Calculated properties

Q: What does PBE+U+D3(BJ) give for a neutral Cu vacancy (site 4 of 4) in InCu7O4 (space group P2/m) (24-atom cell) (remark: doubtful)?
A: The net spin moment of the cell is 0.131 μB and the largest spin moment on one atom is 0.017 μB.

Task: estimate the DFT (PBEsol) result for substitutional indium on the titanium site in rutile titania (space group P42/mnm, no. 136) (25% In doping) (remark: doubtful: the moment doesn't fit the electron count, so bands are partly filled on this k-mesh).
Answer: net spin moment of the cell 0.840 μB and largest spin moment on one atom 0.180 μB

Task: estimate the PBE+D3(BJ) result for La substituting for Sr in cotunnite-type SrH2 (space group Pnma) (1 in 8) (remark: doubtful).
Answer: net spin moment of the cell 0.224 μB and largest spin moment on one atom 0.027 μB

Q: What does r2SCAN meta-GGA give for substitutional antimony on the sulfur site (3-fold site) in a sheet of bismuth trisulfide (1/18 substitution)?
A: The net spin moment of the cell is 1 μB and the largest spin moment on one atom is 0.361 μB.

Task: estimate the DFT (PBEsol) result for substitutional platinum on the cobalt site in Ba2CoO4 (space group Pnma, no. 62) (1/4 substitution) (remark: not the ground state).
Answer: net spin moment of the cell 15 μB and largest spin moment on one atom 2.733 μB

Q: What does DFT-LDA give for substitutional silicon on the indium site (site 4 of 6) in In6AlP3Sb4 (space group Cm, no. 8) (1/18 substitution) (remark: doubtful)?
A: The net spin moment of the cell is 0.000 μB and the largest spin moment on one atom is 0.000 μB.

Q: What does DFT (PBE) give for a neutral oxygen-site vacancy (site 1 of 2) in potassium tantalum oxide (space group P4/mmm, no. 123) (-1% biaxial strain in the (001) plane, 30-atom supercell) (remark: doubtful: the moment doesn't fit the electron count, so bands are partly filled on this k-mesh)?
A: The net spin moment of the cell is 1.186 μB and the largest spin moment on one atom is 0.071 μB.

Q: What does HSE06 hybrid DFT give for substitutional hafnium on the antimony site (site 1 of 2) in a sheet of Bi2Sb2S3Te3 (1/4 substitution) (remark: doubtful)?
A: The net spin moment of the cell is 0.000 μB and the largest spin moment on one atom is 0.000 μB.

Task: estimate the PBE+D4 result for substitutional selenium on the chlorine site in Rb2Cs2PCl (space group R-3m, no. 166) (1/4 substitution) (remark: doubtful).
Answer: net spin moment of the cell 0.000 μB and largest spin moment on one atom 0.000 μB

Task: estimate the HSEsol result for substitutional indium on the chromium site in Mo3CrN4 (space group P-3m1, no. 164) (1/4 substitution).
Answer: net spin moment of the cell 6.582 μB and largest spin moment on one atom 2.206 μB

Q: What does HSE06 hybrid DFT give for a neutral lead antisite on the selenium site in ordered PbS0.5Se0.5 (space group R-3m, no. 166) (52-atom host supercell) (remark: doubtful)?
A: The net spin moment of the cell is 0.000 μB and the largest spin moment on one atom is 0.000 μB.

Q: What does DFT (PBEsol) give for a neutral lanthanum-site vacancy (site 2 of 2) in La2TaNbO8 (space group P2, no. 3) (24-atom host supercell)?
A: The net spin moment of the cell is 3 μB and the largest spin moment on one atom is 0.439 μB.

Task: estimate the DFT (PBE) result for substitutional aluminum on the carbon site in LiC (space group Immm, no. 71) (doped at 1 in 16, biaxially strained by -1.5% in the (100) plane).
Answer: net spin moment of the cell 0.929 μB and largest spin moment on one atom 0.058 μB

Q: What does DFT (PBEsol) give for Sn substituting for Sb in InAlSb2 (space group I-42d) (1 in 16) (remark: doubtful)?
A: The net spin moment of the cell is 0.174 μB and the largest spin moment on one atom is 0.028 μB.

Q: What does DFT (PBE) give for substitutional tungsten on the niobium site in Ca2BiNbO6 (space group Amm2, no. 38) (1/4 substitution)?
A: The net spin moment of the cell is 1 μB and the largest spin moment on one atom is 0.226 μB.

Task: estimate the DFT (PBE) result for Ge4CoSi11 (space group Cm, no. 8) (close dopant pair) (remark: doubtful: the moment doesn't fit the electron count, so bands are partly filled on this k-mesh).
Answer: net spin moment of the cell 1.477 μB and largest spin moment on one atom 0.787 μB

Q: What does rSCAN give for substitutional nitrogen on the oxygen site (next to 1 Sb) in Cs2BiSbO4 (space group C2, no. 5) (12.5% N doping)?
A: The net spin moment of the cell is 1 μB and the largest spin moment on one atom is 0.353 μB.

Task: estimate the RPBE result for substitutional phosphorus on the selenium site in NaInSe2 (space group R-3m, no. 166) (1/14 substitution).
Answer: net spin moment of the cell 1 μB and largest spin moment on one atom 0.247 μB

Task: estimate the revPBE result for Cd substituting for Ga in Cu2GaAlO4 (space group P-3m1) (1 in 4).
Answer: net spin moment of the cell 0.997 μB and largest spin moment on one atom 0.084 μB

Task: estimate the r2SCAN meta-GGA result for C substituting for N (next to 2 Sc and 4 Y) in YSc3InN5 (space group I4mm) (1 in 25) (remark: doubtful: the moment doesn't fit the electron count, so bands are partly filled on this k-mesh).
Answer: net spin moment of the cell 0.556 μB and largest spin moment on one atom 0.283 μB

Task: estimate the AM05 result for Ga substituting for Cd (site 1 of 2) in Cd2Zn3S5 (space group Cm) (1 in 6) (remark: doubtful: the moment doesn't fit the electron count, so bands are partly filled on this k-mesh).
Answer: net spin moment of the cell 0.778 μB and largest spin moment on one atom 0.226 μB

Task: estimate the DFT-LDA result for substitutional germanium on the gallium site (next to 1 Ga and 3 Se) in In2Ga2SSe3 (space group P3m1, no. 156) (1/8 substitution) (remark: doubtful: the moment doesn't fit the electron count, so bands are partly filled on this k-mesh).
Answer: net spin moment of the cell 0.549 μB and largest spin moment on one atom 0.104 μB

Task: estimate the r2SCAN+D3(BJ)-ATM result for a neutral aluminum-site vacancy in ordered Sc0.75Al0.25N (space group R-3m, no. 166) (32-atom host supercell) (remark: doubtful: the moment doesn't fit the electron count, so bands are partly filled on this k-mesh).
Answer: net spin moment of the cell 2.375 μB and largest spin moment on one atom 0.306 μB

Task: estimate the PBE+D3(BJ) result for a neutral molybdenum-site vacancy (site 2 of 4) in Mo4S3Se4Te (space group P3m1, no. 156) (48-atom host supercell) (remark: doubtful: the moment doesn't fit the electron count, so bands are partly filled on this k-mesh).
Answer: net spin moment of the cell 0.560 μB and largest spin moment on one atom 0.081 μB